Compound; Space group; Case; Functional; Result; experimental value
MnTe2; Fd-3m; -; DFT-PBE; magnetic moment 1.00 μB per atom; -
CaSn2P2; P-3m1; -; DFT-r2SCAN; E_f -0.57 eV/atom; -
Y2NiAu; Amm2; -; DFT-r2SCAN; "modulus of rigidity (G) 27 GPa; E-modulus 72 GPa"; -
CaCd(CO3)2; R32; -; DFT-HSE06; computed direct band gap 6.22 eV; -
RbGeBO4; P31c; -; DFT-PBE; E_f -1.93 eV/atom; -
Hf3Ge2B4; P-6m2; no spin; DFT-PBE; "ρ 10.18 g/cc; cohesive energy Ec 6.48 eV/atom; DOS at EF 0.13 per eV per atom"; -
LiRuRhSb; P4/nmm; -; DFT-r2SCAN; average volume per atom 14.4 A^3/atom; -
La3NSe3; Pnma; gap: G0W0, wavelength: 589, thickness: 500; DFT-r2SCAN; computed Kane energy at the minimum direct band gap 0.00 eV; -
La3Mn2Si2H5; I4/mmm; -; DFT-r2SCAN; magnetic moment 0.00 μB per atom; -
Mn2CrTiS6; C2; -; DFT-r2SCAN; average volume per atom 18.4 A^3/atom; -
YFe4Sb2; P4_2/mnm; -; DFT-r2SCAN; "maximum local magnetic moment 2.78 Bohr magnetons; magnetization 0.99 T; abs((N_↑ − N_↓)/(N_↑ + N_↓)) at EF 64 %; E(lowest non-FM order) − E(FM) 15.6 meV per magnetic atom"; -
K4Re2OCl10; I4/mmm; -; DFT-r2SCAN; bulk modulus B0 16 GPa; -
cooperite (PtS); -; -; r2SCAN+rVV10; "ρ 10.22 g/cc; cohesive energy Ec 5.12 eV/atom"; density 10.04 g/cm³ (298 K), cohesive energy 4.83 eV per atom
GaRuO4; P2/c; -; DFT-r2SCAN; "current spin polarization along the optimal direction 0.0 %; maximum altermagnetic spin splitting 0.00 eV; average altermagnetic spin splitting 0.000 eV"; -
LiMgN; F-43m; -; DFT-r2SCAN; bulk modulus B0 108 GPa; -
NaRh2Sb2; I4/mmm; -; DFT-r2SCAN; "modulus of rigidity (G) 12 GPa; E-modulus 33 GPa"; -